Simulation summary

compound & space group & theory & result \\
\hline
tetragonal Zr$_{2}$CN & P4/mmm, tetragonal & PET-OMat-S (machine-learned potential) & mixing enthalpy with respect to Fm$\bar{3}$m ZrN and Fm$\bar{3}$m ZrC -50.50 meV/atom \\
cubic MnCoAlSi & F$\bar{4}$3m, cubic & DFT-PBE & lattice parameter a 5.639 Å; theoretical density 6.259 g cm⁻³; mean nearest-neighbour distance 2.442 Å; average bond length from Co to its 8 closest atoms 2.442 Å \\